Computed values

- SrCa2Zn2Ga2 [R-3m], (11-20) surface, 4.5 Å film: HSE06 (remark: doubtful: it includes the strain energy of another functional's geometry) surface energy 0.69 J/m²